Simulation summary

formula, space group, case, functional, remark, lowest plasmon energy ħω_p (highest-conductivity or averaged polarization) [eV]
Ti6Sn2N, "P-3m1, #164", -, "r2SCAN, for the best-conducting or the mean polarisation", above a zero of ε1 at 0.19 eV that is too damped to count, 16.77
TiTa, P4/nmm, "wavelength: 555, thickness: 200", "PBEsol, for the best-conducting or the mean polarisation", above a zero of ε1 at 2.07 eV that is too damped to count, 13.53
Sr4Rh, "Cmce, #64", -, "r2SCAN, for the best-conducting or the mean polarisation", -, 5.47
Ti2Cr3Si, "P63/mmc, #194", -, "r2SCAN, for the best-conducting or the mean polarisation", above a zero of ε1 at 0.78 eV that is too damped to count, 20.17
orthorhombic perovskite SrNbO3, -, -, "r2SCAN+rVV10, for the best-conducting or the mean polarisation", -, 2.22
UNiIr2, "P4/mmm, #123", "wavelength: 633, thickness: 10", "r2SCAN, for the best-conducting or the mean polarisation", above a zero of ε1 at 0.66 eV that is too damped to count, 15.33
La3RhSn, "Pnma, #62", "wavelength: 633, thickness: 10", "r2SCAN, for the best-conducting or the mean polarisation", above a zero of ε1 at 0.88 eV that is too damped to count, 11.30
Ag2CuSbTe4, "I-42m, #121", -, "r2SCAN+rVV10, for the best-conducting or the mean polarisation", above a zero of ε1 at 0.67 eV that is too damped to count, 13.95
TaB, "Cmcm, #63", -, "r2SCAN, for the best-conducting or the mean polarisation", above a zero of ε1 at 2.73 eV that is too damped to count, 23.25
Ti5In2Sb, "I4/mmm, #139", -, "r2SCAN, for the best-conducting or the mean polarisation", above a zero of ε1 at 1.07 eV that is too damped to count, 15.38
FeCo2, "P4/mmm, #123", -, "r2SCAN, for the best-conducting or the mean polarisation", above a zero of ε1 at 2.17 eV that is too damped to count, 15.75
Ti5Mo3, "R-3m, #166", -, "r2SCAN, for the best-conducting or the mean polarisation", above a zero of ε1 at 1.76 eV that is too damped to count, 10.03
ZrTi3As2, "I4mm, #107", -, "r2SCAN+rVV10, for the best-conducting or the mean polarisation", above a zero of ε1 at 2.18 eV that is too damped to count, 19.07
TbCu6Al6, "Immm, #71", -, "r2SCAN, for the best-conducting or the mean polarisation", -, 16.24
Y2Zr3Si4, "P41212, #92", -, "r2SCAN, for the best-conducting or the mean polarisation", above a zero of ε1 at 0.27 eV that is too damped to count, 16.49
HfNi5, F-43m, -, "r2SCAN, for the best-conducting or the mean polarisation", above a zero of ε1 at 0.28 eV that is too damped to count, 9.67
Sm3NiSi2, "Pnma, #62", -, "r2SCAN, for the best-conducting or the mean polarisation", above a zero of ε1 at 0.34 eV that is too damped to count, 14.27
HfMoTc2, "Fm-3m, #225", -, "r2SCAN, for the best-conducting or the mean polarisation", above a zero of ε1 at 0.42 eV that is too damped to count, 11.16
Ta5V, "Cmmm, #65", "wavelength: 555, thickness: 200", "PBEsol, for the best-conducting or the mean polarisation", above a zero of ε1 at 2.00 eV that is too damped to count, 13.90
Ta5W11, Pm, "wavelength: 633, thickness: 10", "PBEsol, for the best-conducting or the mean polarisation", above a zero of ε1 at 2.28 eV that is too damped to count, 23.87
TaNiB, "Cmcm, #63", -, "r2SCAN, for the best-conducting or the mean polarisation", above a zero of ε1 at 1.01 eV that is too damped to count, 21.32
Fe5Al4Si, "P4/mmm, #123", -, "r2SCAN, for the best-conducting or the mean polarisation", above a zero of ε1 at 1.46 eV that is too damped to count, 19.68
HfTa3N4, "Pm-3m, #221", -, "r2SCAN, for the best-conducting or the mean polarisation", above a zero of ε1 at 4.27 eV that is too damped to count, 19.65
Y2Mn5Co12, "R3m, #160", "wavelength: 633, thickness: 10", "r2SCAN, for the best-conducting or the mean polarisation", above a zero of ε1 at 1.65 eV that is too damped to count, 13.31